Calculated properties

Task: estimate the r²SCAN result for Cu$_{2}$Ag$_{2}$TeO$_{6}$(010) (#12) (AgCuO$_{2}$-terminated, with TeO$_{2}$ beneath, from the bulk band edges).
Answer: E$_{vac}$ − E$_{VBM}$ 5.52 eV

Task: estimate the r²SCAN result for the (001) surface of NaMgF3 (Pnma) (ending in 2 F over F, from the bulk band edges).
Answer: E$_{vac}$ − E$_{VBM}$ 9.03 eV